Calculated properties

Calculations on Ti substituting for Al in NiAl2O4 (space group Fd-3m) (1 in 8) with r2SCAN yield a D(E) averaged from about 0.4 eV below to about 0.4 eV above EF of 0.158 states/eV per atom, a spin polarization P close to the Fermi level of -99.70 %, a M_tot per cell of 7 μ_B and a largest single-site spin moment (m_max) of 1.598 μ_B.
Calculations on Pd incorporated on the Fe sublattice (next to 8 Fe) in cubic Fe3Si (space group Fm-3m, cubic) (dopant: Pd, 8.33%) with LDA yield a D(E) averaged from about 0.4 eV below to about 0.4 eV above EF of 1.069 states/eV per atom, a spin polarization P close to the Fermi level of 16.22 %, a M_tot per cell of 15.66 μ_B and a largest single-site spin moment (m_max) of 2.352 μ_B.